LDA+SOC predicts that the (10-10) surface of Ti3Pd4In2 [P-3m1] (7.7 Å film) has a calculated energy gap of 0.00 eV. r2SCAN-L predicts that the (100) surface of Co2WSi2 [I4/mmm] (7.0 Å film) has a calculated energy gap of 0.00 eV. PBE0 predicts that ordered PbSnS<sub>0.5</sub>Te<sub>0.25</sub>Se<sub>1.25</sub> [Pm, monoclinic] has a calculated energy gap of 0.95 eV. MVS gives the (101) surface of Hf4AlP [P4/mcc] (8.2 Å film) a calculated energy gap of 0.00 eV. HISS+SOC gives the (0001) face of hexagonal tripotassium bismuthide [P6<sub>3</sub>/mmc, hexagonal] (slab thickness = 5.4 Å) a calculated energy gap of 0.35 eV. r2SCAN+SOC gives AlAu<sub>2</sub>Ca<sub>2</sub> [C2/c, monoclinic] a calculated energy gap of 0.00 eV. GGA-PBEsol predicts that the (100) surface of LaPt [Cmcm] (5.9 Å film) has a calculated energy gap of 0.00 eV. In experiments on bulk LaPt (Cmcm), the band gap is 0 eV (a metal, no gap). HSE predicts that the (010) surface of SrAu2SnSe4 [I222] (19.7 Å film) has a calculated energy gap of 1.78 eV. GGA-PBEsol gives the (100) face of Ag<sub>5</sub>Se<sub>2</sub>S [Imm2, orthorhombic] (slab thickness = 8.8 Å) a calculated energy gap of 0.00 eV. GLLB-SC gives ZnBeS<sub>2</sub> [Cm, monoclinic] a calculated energy gap of 4.72 eV. GAM gives Ta4Pt5Zn [P4/mmm] a calculated energy gap of 0.00 eV. HSE predicts that the (110) face of Sn<sub>3</sub>InSe<sub>4</sub> [P4/mmm, tetragonal] (slab thickness = 8.9 Å) has a calculated energy gap of 0.00 eV.